Simulation summary

Crystal  Space group  Case  Theory  Mass-weighted displacement ΔQ between charge states -1 and -2 [amu^½ Å]  Maximum ionic displacement between the -1 and -2 charge states [Å]
monoclinic hafnium dioxide  No. 14  Pd replacing Hf, spin magnetic moments of 1 and 0 μB in charge states -1 and -2, respectively, metastable in charge state -1  HISS  5.46  0.45